{"formula": "the reaction 2 MoOF4(g) + B2H6(g) → Mo(s) + MoO2F2(g) + 2 BF3(g) + 3 H2(g)", "xc": "optB88-vdW//rev-vdW-DF2", "remark": "this method missed its lab check, putting depositions too far uphill", "electronic energy change of the reaction, ΔE [eV]": -4.01, "free energy change of the reaction at 200 °C, 1 bar of each gas [eV]": -6.05, "free energy change of the reaction at 300 °C, 1 bar of each gas [eV]": -6.41, "free energy change of the reaction at 400 °C, 1 bar of each gas [eV]": -6.77}
{"formula": "reaction IrH(PF3)4(g) + 10 Al(CH3)2Cl(g) + 13 H2(g) → IrAl(s) + 5 Al(CH3)Cl2(g) + 4 AlF3(g) + 15 CH4(g) + 4 PH3(g)", "xc": "RPBE//rev-vdW-DF2", "remark": "this method missed its lab check, putting depositions too far uphill", "electronic energy change of the reaction, ΔE [eV]": -19.71, "free energy change of the reaction at 200 °C, 1 bar of each gas [eV]": -20.48, "free energy change of the reaction at 300 °C, 1 bar of each gas [eV]": -20.88, "free energy change of the reaction at 400 °C, 1 bar of each gas [eV]": -21.21}
{"formula": "reaction Ru(dmpd)2(g) + 28 H2O(g) → Ru(s) + 14 CO2(g) + 39 H2(g)", "case": "dmpd: 2,4-dimethylpentadienyl", "xc": "RPBE//rev-vdW-DF2", "remark": "this method missed its lab check, putting depositions too far uphill", "electronic energy change of the reaction, ΔE [eV]": 12.03, "free energy change of the reaction at 200 °C, 1 bar of each gas [eV]": -7.34, "free energy change of the reaction at 300 °C, 1 bar of each gas [eV]": -9.93, "free energy change of the reaction at 400 °C, 1 bar of each gas [eV]": -12.63}
{"formula": "the reaction 27/2 Mo3Si(s) + Mo((CH3)3CN)2(N(CH3)2)2(g) → 7/2 Mo5Si3(s) + Si3N4(s) + 12 Mo2C(s) + 15 H2(g)", "xc": "optB88-vdW//rev-vdW-DF2", "remark": "this method missed its lab check, putting depositions too far uphill", "electronic energy change of the reaction, ΔE [eV]": -4.35, "free energy change of the reaction at 200 °C, 1 bar of each gas [eV]": -15.30, "free energy change of the reaction at 300 °C, 1 bar of each gas [eV]": -16.87, "free energy change of the reaction at 400 °C, 1 bar of each gas [eV]": -18.48}
{"formula": "the reaction NbF5(g) + 13/2 SiH3Cl(g) → NbSi2(s) + 5/4 SiF4(g) + 13/4 SiH2Cl2(g) + 13/2 H2(g)", "xc": "optB88-vdW//rev-vdW-DF2", "remark": "this method missed its lab check, putting depositions too far uphill", "electronic energy change of the reaction, ΔE [eV]": -3.46, "free energy change of the reaction at 200 °C, 1 bar of each gas [eV]": -4.98, "free energy change of the reaction at 300 °C, 1 bar of each gas [eV]": -5.26, "free energy change of the reaction at 400 °C, 1 bar of each gas [eV]": -5.56}
{"formula": "reaction Ti(CH3)Cl3(g) + 7/2 SiH3N(CH3)2(g) → TiSi2(s) + 7/2 CH3NCH2(g) + 3/2 SiCl2(g) + 13/2 H2(g) + CH4(g)", "xc": "optB88-vdW//rev-vdW-DF2", "remark": "this method missed its lab check, putting depositions too far uphill", "electronic energy change of the reaction, ΔE [eV]": 6.25, "free energy change of the reaction at 200 °C, 1 bar of each gas [eV]": 0.79, "free energy change of the reaction at 300 °C, 1 bar of each gas [eV]": -0.18, "free energy change of the reaction at 400 °C, 1 bar of each gas [eV]": -1.16}
{"formula": "reaction Rh(C2H4)2(acac)(g) + 19/4 O2(g) → Rh(s) + 2 C2H4(g) + 3 CO2(g) + 2 CO(g) + 7/2 H2O(g)", "case": "acac: acetylacetonate", "xc": "RPBE//rev-vdW-DF2", "remark": "this method missed its lab check, putting depositions too far uphill", "electronic energy change of the reaction, ΔE [eV]": -17.35, "free energy change of the reaction at 200 °C, 1 bar of each gas [eV]": -20.90, "free energy change of the reaction at 300 °C, 1 bar of each gas [eV]": -21.60, "free energy change of the reaction at 400 °C, 1 bar of each gas [eV]": -22.29}
{"formula": "reaction of Mo(CO)6(g) with Si2H6(g) to give MoSi2(s), 6 CO(g) and 3 H2(g)", "xc": "RPBE//rev-vdW-DF2", "remark": "this method missed its lab check, putting depositions too far uphill", "electronic energy change of the reaction, ΔE [eV]": 3.03, "free energy change of the reaction at 200 °C, 1 bar of each gas [eV]": -1.67, "free energy change of the reaction at 300 °C, 1 bar of each gas [eV]": -2.56, "free energy change of the reaction at 400 °C, 1 bar of each gas [eV]": -3.44}
{"formula": "reaction Ni(dmap)2(g) + 2 SiH4(g) → NiSi2(s) + CH3N(CH3)CH2C(CH3)O(g) + CH3CHCH2(g) + CH3NCH2(g) + 4 H2(g) + H2O(g)", "case": "dmap: 1-dimethylamino-2-propoxide", "xc": "optB88-vdW//rev-vdW-DF2", "remark": "this method missed its lab check, putting depositions too far uphill", "electronic energy change of the reaction, ΔE [eV]": 0.52, "free energy change of the reaction at 200 °C, 1 bar of each gas [eV]": -3.67, "free energy change of the reaction at 300 °C, 1 bar of each gas [eV]": -4.46, "free energy change of the reaction at 400 °C, 1 bar of each gas [eV]": -5.25}
{"formula": "the reaction Ir(acac)3(g) + 69/2 O3(g) → Ir(s) + 15 CO2(g) + 69/2 O2(g) + 21/2 H2O(g)", "case": "acac: acetylacetonate", "xc": "rev-vdW-DF2", "remark": "this method missed its lab check, putting depositions too far uphill", "electronic energy change of the reaction, ΔE [eV]": -116.49, "free energy change of the reaction at 200 °C, 1 bar of each gas [eV]": -133.10, "free energy change of the reaction at 300 °C, 1 bar of each gas [eV]": -136.64, "free energy change of the reaction at 400 °C, 1 bar of each gas [eV]": -140.10}
{"formula": "reaction Ti(C6H6)2(g) + 3 Al(CH3)3(g) → Al3Ti(s) + 7/2 C6H6(g) + 9 H2(g)", "xc": "rev-vdW-DF2", "remark": "this method missed its lab check, putting depositions too far uphill", "electronic energy change of the reaction, ΔE [eV]": 2.02, "free energy change of the reaction at 200 °C, 1 bar of each gas [eV]": -2.83, "free energy change of the reaction at 300 °C, 1 bar of each gas [eV]": -3.57, "free energy change of the reaction at 400 °C, 1 bar of each gas [eV]": -4.32}
{"formula": "the reaction Ni(acac)2(g) + AlI3(g) + 5/2 H2(g) → NiAl(s) + 2 CH3CCC(CH3)O(g) + 2 H2O(g) + 3 HI(g)", "case": "acac: acetylacetonate", "xc": "rev-vdW-DF2", "remark": "this method missed its lab check, putting depositions too far uphill", "electronic energy change of the reaction, ΔE [eV]": 5.18, "free energy change of the reaction at 200 °C, 1 bar of each gas [eV]": 2.59, "free energy change of the reaction at 300 °C, 1 bar of each gas [eV]": 2.07, "free energy change of the reaction at 400 °C, 1 bar of each gas [eV]": 1.56}